Task: estimate the rev-vdW-DF2//r2SCAN+rVV10 result for the reaction [C4H9S]* + TaCl5 → Cl* + [C4H9S]TaCl4 at a full inhibitor layer of butanethiol (bound by BuSH → C4H9S* + ½ H2; 5.9 per nm²) on bare (110) face of molybdenum (1.54 nm² cell) (remark: not checked against measurements; the separated products may be too high).
Answer: reaction energy (from the separated reactants to the separated products) 0.92 eV

Q: What does optB88-vdW//r2SCAN+rVV10 give for the reaction C4H4N* + H2 → pyrrole + H* at a full inhibitor layer of pyrrole (bound by pyrrole + OH* → C4H4N* + H2O; 2.7 per nm²) on amorphous Al2O3 with 7.2 OH per 100 Å² of surface (1.11 nm² cell) (remark: r2SCAN+rVV10 missed its lab check on layers' densities and losses; one patch of a glass that a learned potential made; the slab has a lower form)?
A: The reaction energy (from the separated reactants to the adsorbed products) is 0.87 eV, the reaction energy (from the separated reactants to the separated products) is 1.68 eV and the desorption energy of the gaseous product is 0.81 eV.